PBEsol gives AlNaCs2H6 in Fm-3m an atomic volume of 15 A^3/atom. PET-OMat-S (machine-learned potential) predicts that Al5Co in Pmmm has an atomic volume of 15 A^3/atom.